Calculated properties

According to GFN1-xTB (tight binding), Be4SeTe3 (space group P-4m2) has a B0 of 86 GPa.
At the PET-OMat-S (machine-learned potential) level, Y2Ni2Te (space group P-6m2) shows a B0 of 76 GPa.
According to PBEsol, HfTiTa8Mo2 (space group P-1) has a B0 of 194 GPa.
According to PET-OMat-S+D3(BJ) (machine-learned potential), BiSbSe3 (space group Pmn21) has a B0 of 33 GPa.
According to PET-OMat-S (machine-learned potential), BaGa4Ge3 (space group P4/mmm) has a B0 of 45 GPa.
At the HSE06 level, PtPdAgMg (space group Pmmm) shows a B0 of 132 GPa.
At the PET-OMat-S (machine-learned potential) level, Co3TlAl2 (space group P4/mmm) shows a B0 of 141 GPa.
According to r2SCAN, InAl5As6 (space group R3) has a B0 of 73 GPa.
According to optB88-vdW, NbV2 (space group Fd-3m) has a B0 of 189 GPa.
According to MACE-MPA-0 (machine-learned potential), HfTi3Ga2 (space group P-3m1) has a B0 of 129 GPa.
At the PET-OMAD-S (machine-learned potential) level, SrBa3S4 (space group P4/mmm) shows a B0 of 44 GPa.
At the PET-OMat-S (machine-learned potential) level, Mo5RuRhAl (space group Pmm2) shows a B0 of 241 GPa.
At the MACE-MPA-0 (machine-learned potential) level, Ti2AlO (space group P63/mmc) shows a B0 of 167 GPa.
At the PBEsol level, Ti8MgCd3 (space group C2/m) shows a B0 of 96 GPa.
According to PET-OMAD-S (machine-learned potential), TiHfMoC3 (space group Imm2) has a B0 of 260 GPa.
At the PBEsol level, YZrNi4Ga2 (space group P-6m2) shows a B0 of 133 GPa.
At the PBEsol level, InAl4As4Sb (space group Imm2) shows a B0 of 64 GPa.
According to PBEsol, In4PAs3 (space group P3m1) has a B0 of 58 GPa.
At the PET-OMAD-S (machine-learned potential) level, tetragonal GeP (space group I4mm) shows a B0 of 80 GPa.
According to PBEsol, LaYCu2 (space group Amm2) has a B0 of 62 GPa.
According to PBEsol, Ta3Nb3Pt2 (space group Pmm2) has a B0 of 233 GPa.
According to PBEsol, W2MoSi6 (space group Fmmm) has a B0 of 228 GPa.
According to HSE06, RhPtZnIn (space group Pmmm) has a B0 of 176 GPa.
According to HSE06+D3(BJ), Ti3Te5Se (space group P31m) has a B0 of 43 GPa.
At the PBEsol level, Nb2IrCo3 (space group R-3m) shows a B0 of 274 GPa.
According to PET-OMat-S (machine-learned potential), Ag2CdSnTe4 (space group I-42m) has a B0 of 36 GPa.
At the PET-OMat-S (machine-learned potential) level, LaY3Sb2Se2 (space group Pm) shows a B0 of 64 GPa.
According to PBEsol, PbSe (space group P63/mmc) has a B0 of 52 GPa. Measurements on PbSe (phase not stated) find a bulk modulus of 54.1 GPa (298 K, adiabatic).
According to PBEsol, MgAs2S6 (space group C2/m) has a B0 of 31 GPa.
At the HSEsol level, BaLa (space group P-6m2) shows a B0 of 16 GPa.
According to PET-OMAD-S (machine-learned potential), Al2S2Se (space group Imm2) has a B0 of 35 GPa.
According to SevenNet-0+D3(BJ) (machine-learned potential), Rb2CaMgF6 (space group Fm-3m) has a B0 of 58 GPa.